First-principles data

compound & system & theory & remark & net s spin on the atom (in its PAW sphere) [electrons] & net p spin on the atom (in its PAW sphere) [electrons] & net d spin on the atom (in its PAW sphere) [electrons] \\
\hline
am-InGaZnO$_4$ & Zn atom (neighbours O at 1.95, 1.97, 2.11 and 2.14 Å; nearest metal Zn at 2.74 Å; 2.6 Å from the defect) at an O vacancy (charge +1; the missing O was bonded to 1 Ga and 2 Zn; nearest metals Zn at 1.8 Å, Zn at 2.6 Å, Ga at 3.5 Å, Zn at 3.6 Å and Zn at 3.6 Å) & r2SCAN meta-GGA & a learned potential made the glass; it may ionize in a larger cell; this form is never the stable one in HSE06 & 0.018 & 0.023 & 0.022 \\